Mn3NP (#63), magnetic moments reversed on every other (100) plane; r2SCAN; density: 5.773 g/cm³; mean distance to the nearest neighbour: 2.119 Å
NbS2H (#160); r2SCAN+D3(BJ); theoretical smallest direct gap: 2.328 eV
RbKNaCuF6 (F-43m); SOGGA; magnetic moment: 0.20 μB per atom
Ba2SrIrS6 (#225); PBEsol; formation energy: -1.12 eV per atom